Computed values

Within PBEsol, GaAl3InCuS8 (R3m, No. 160) is found to have a lowest q = 0 optical phonon frequency ν_opt (minus sign if imaginary) of 93.83 cm⁻¹.
GaCaP (P4/nmm, No. 129) was studied in PBEsol, where its lowest q = 0 optical phonon frequency ν_opt (minus sign if imaginary) equals 23.09 cm⁻¹.
2H-NbSe2 (P63/mmc) (+4.5% biaxial strain in the (0001) plane, other dimensions held) was studied in GFN1-xTB (tight binding), where its lowest q = 0 optical phonon frequency ν_opt (minus sign if imaginary) equals -45.54 cm⁻¹.
AlBAs2 (P-4m2, No. 115) was studied in r2SCAN, where its lowest q = 0 optical phonon frequency ν_opt (minus sign if imaginary) equals 132.5 cm⁻¹, its average lattice thermal conductivity at 300 K equals 85.98 W/mK, its κ_lat ⊥ c at 300 K equals 90.41 W/mK, its κ_ph ∥ c at 300 K equals 77.14 W/mK and its average lattice thermal conductivity of the isotopically pure crystal at 300 K equals 87.17 W/mK.
Within PBEsol, WScCa2S3O3 (P1, No. 1) is found to have a lowest q = 0 optical phonon frequency ν_opt (minus sign if imaginary) of 95.89 cm⁻¹.
Ca2Al2Se5 (P-3m1) was studied in HSE06+D3, where its lowest q = 0 optical phonon frequency ν_opt (minus sign if imaginary) equals 35.13 cm⁻¹.
CoSi2 (I4/mcm, No. 140) was studied in HSE06, where its lowest q = 0 optical phonon frequency ν_opt (minus sign if imaginary) equals 199.2 cm⁻¹.
Within SOGGA11, Pd2PtIn (P4/mmm, No. 123) is found to have a lowest q = 0 optical phonon frequency ν_opt (minus sign if imaginary) of 100.3 cm⁻¹.
Within PBEsol, Pt2Co3Rh (P2/m, No. 10) is found to have a lowest q = 0 optical phonon frequency ν_opt (minus sign if imaginary) of 69.26 cm⁻¹.
Within SevenNet-0 (machine-learned potential), AuAgBa2Sb2 (Pc, No. 7) is found to have a lowest q = 0 optical phonon frequency ν_opt (minus sign if imaginary) of 28.97 cm⁻¹.
Within r2SCAN, BaAs (P-6m2, No. 187) is found to have a lowest q = 0 optical phonon frequency ν_opt (minus sign if imaginary) of 81.65 cm⁻¹.
Within Stillinger-Weber (force field), Zn3CdS3Te (Cm, No. 8) (+3% [100] uniaxial strain) is found to have a lowest q = 0 optical phonon frequency ν_opt (minus sign if imaginary) of 76.34 cm⁻¹.
Within PET-OMat-S (machine-learned potential), ZnHg3Se2Te2 (Pmm2, No. 25) is found to have a lowest q = 0 optical phonon frequency ν_opt (minus sign if imaginary) of 20.25 cm⁻¹, an average lattice thermal conductivity at 300 K of 0.660 W/mK and an average lattice thermal conductivity of the isotopically pure crystal at 300 K of 0.661 W/mK.
Within PET-OMAD-S (machine-learned potential), BiSnInAu3 (R3, No. 146) (+1.8% shear deformation between [11-20] and [1-100]) is found to have a lowest q = 0 optical phonon frequency ν_opt (minus sign if imaginary) of 30.51 cm⁻¹.
Hg5Se2Te3 (R3m, No. 160) (uniaxially strained by +1.5% along [1-100], zero transverse strain) was studied in SevenNet-l3i5 (machine-learned potential), where its lowest q = 0 optical phonon frequency ν_opt (minus sign if imaginary) equals 16.37 cm⁻¹.
Pb3SnS2Te2 (P3m1) (at 6 GPa) was studied in PET-OMat-S (machine-learned potential), where its lowest q = 0 optical phonon frequency ν_opt (minus sign if imaginary) equals -41.62 cm⁻¹.
Within PBEsol, ZnSe (R3m, No. 160) is found to have a lowest q = 0 optical phonon frequency ν_opt (minus sign if imaginary) of 32.25 cm⁻¹.
Within r2SCAN, Na4H2O2BrCl (Pm) (-2% uniaxial strain along [010]) is found to have a lowest q = 0 optical phonon frequency ν_opt (minus sign if imaginary) of 66.04 cm⁻¹.
SnGe6Si (P3m1, No. 156) (P = 0.5 GPa) was studied in N12, where its lowest q = 0 optical phonon frequency ν_opt (minus sign if imaginary) equals 43.63 cm⁻¹.
In2K3Br5 (I4/mmm, No. 139) (+1.12% shear deformation between [110] and [001]) was studied in HSE06, where its lowest q = 0 optical phonon frequency ν_opt (minus sign if imaginary) equals 16.17 cm⁻¹.
Within PBEsol, Li2KSb (Amm2, No. 38) is found to have a lowest q = 0 optical phonon frequency ν_opt (minus sign if imaginary) of -25.18 cm⁻¹.
Zn2BeTe3 (P3m1, No. 156) (P = 1.5 GPa) was studied in LDA+U, where its lowest q = 0 optical phonon frequency ν_opt (minus sign if imaginary) equals 39.02 cm⁻¹.
In2Al2P3As (P-4m2) (+1.5% uniaxial strain along [110]) was studied in GFN1-xTB (tight binding), where its lowest q = 0 optical phonon frequency ν_opt (minus sign if imaginary) equals 31.42 cm⁻¹.
Nb4AsP3 (Pmm2) was studied in PET-MAD-S 1.6 (machine-learned potential), where its lowest q = 0 optical phonon frequency ν_opt (minus sign if imaginary) equals 81.89 cm⁻¹.